We ran PBEsol on the (11-20) surface of La6Co2Ni (space group P-31m) (10.3 Å film) and found that its computed E_gap is 0.00 eV.